First-principles data

r2SCAN+rVV10 run on Ba5Nb2O11 in C2/c, No. 15, (001) facet finished: surface energy = 0.8 J/m2
a fit to the RPA's screening (on r2SCAN's bands) run on CdGeAsP in I212121, No. 24 finished: inverse range of the screening = 1.20 Å⁻¹
r2SCAN run on CdMg3O4 in Pmn21, No. 31, (120) facet finished: surface energy = 1.3 J/m2
r2SCAN run on AlInCu2Te4 in I-4, No. 82 finished: density = 5.61 g/cm³, energy above competing phases = 3 meV/atom, cohesive energy = 3.25 eV/atom
r2SCAN run on PbRh2Th2 in P4/mbm, No. 127 finished: density = 12.49 g/cm³, energy above competing phases = -28 meV/atom, cohesive energy = 5.99 eV/atom, states at Fermi level = 0.62 per eV per atom
HSE06 run on InCu3O6 in Cmmm, No. 65 finished: free path beyond which half of the heat is carried at 300 K by the Boltzmann equation in HSE06 = 105.3 nm, share of the heat-carrying phonons' scattering that is by four-phonon collisions at 300 K by the Boltzmann equation in HSE06 = 12.3 %, rise in the lattice thermal conductivity in HSE06 at 300 K with one isotope of each element = 0.65 %
r2SCAN run on Tc2Fe3Si in I41/amd finished: chroma C* = 1, lightness L* = 81.9, redness a* = 0.00, yellowness b* = 1, least plasma energy over polarisations = 1.74 eV, ratio of the second-greatest to the greatest of the three principal plasma energies = 0.68
r2SCAN run on InCd2CuS4 in I-42m, No. 121 finished: bulk modulus = 66 GPa